Simulation summary

Compound; Space group; Functional; Result
Ag3FeV2O8; C2/c; PBEsol+DMFT at 600 K, paramagnetic; "largest instantaneous local moment along one axis by DMFT 4.70 μB; paramagnet's largest lasting local moment along one axis by DMFT 4.67 μB; gap of the paramagnet by DMFT 1.85 eV"
monoclinic Mn₃(PO₄)₂; P2₁/c; PBEsol+DMFT at 600 K, paramagnetic; "largest instantaneous local moment along one axis by DMFT 4.89 μB; paramagnet's largest lasting local moment along one axis by DMFT 4.88 μB; gap of the paramagnet by DMFT 5.21 eV"
orthorhombic LiMn₂N₃; Cmc2₁; r2SCAN+DMFT at 600 K, paramagnetic; "largest instantaneous local moment along one axis by DMFT 2.28 μB; paramagnet's gap by DMFT 0.0 eV"
orthorhombic NiSeO₄; Cmcm; r2SCAN+DMFT at 600 K, paramagnetic; "largest instantaneous local moment along one axis by DMFT 1.91 μB; paramagnet's largest lasting local moment along one axis by DMFT 1.88 μB; gap of the paramagnet by DMFT 4.5 eV"
monoclinic TlCr₃S₅; C2/m; r2SCAN+DMFT at 600 K with a fixed double counting, paramagnetic; "largest instantaneous local moment along one axis by DMFT 3.25 μB; paramagnet's largest lasting local moment along one axis by DMFT 3.00 μB"
orthorhombic CaRuO₄; Pbcn; r2SCAN+DMFT at 600 K, paramagnetic; "largest instantaneous local moment along one axis by DMFT 1.95 μB; paramagnet's largest lasting local moment along one axis by DMFT 1.26 μB; gap of the paramagnet by DMFT 0.0 eV"
tetragonal RuTaO₄; I4₁md; PBEsol+DMFT at 600 K, paramagnetic; "largest instantaneous local moment along one axis by DMFT 1.44 μB; paramagnet's largest lasting local moment along one axis by DMFT 0.82 μB; paramagnet's gap by DMFT 0.3 eV"
LiCr2Mo3O12; P-1; r2SCAN+DMFT at 600 K, paramagnetic; "largest instantaneous local moment along one axis by DMFT 2.99 μB; paramagnet's largest lasting local moment along one axis by DMFT 2.84 μB; gap of the paramagnet by DMFT 0.0 eV"
monoclinic Ga₄VO₈; C2/m; PBEsol+DMFT at 600 K, paramagnetic; "largest instantaneous local moment along one axis by DMFT 1.54 μB; paramagnet's largest lasting local moment along one axis by DMFT 1.01 μB; gap of the paramagnet by DMFT 0.67 eV"
monoclinic NbV₃O₈; Cm; r2SCAN+DMFT at 600 K, paramagnetic; "largest instantaneous local moment along one axis by DMFT 2.13 μB; paramagnet's largest lasting local moment along one axis by DMFT 1.88 μB"